{"compound": "a-HfO2 slab with 6.7 surface OH per nm²", "system": "reaction O-H* + MoCp2H2 → O-MoH2(C5H5)* + CpH (MoCp2H2 = bis(cyclopentadienyl)dihydridomolybdenum), 1.19 nm² periodic slab model", "method": "rev-vdW-DF2//r²SCAN+rVV10", "remark": "not checked against measurements; one patch of a glass that a learned potential made", "reaction energy (from the separated reactants to the adsorbed products) [eV]": 0.30, "reaction energy (from the separated reactants to the separated products) [eV]": 1.47, "reaction energy (from the separated reactants to the separated products, with the surface annealed) [eV]": 0.72, "desorption energy of the gaseous product [eV]": 1.17}